Computed values

With r2SCAN+SOC, we obtain for intermetallic Ta$_{2}$Al (#139) a volume of 17.3 Å³ per atom.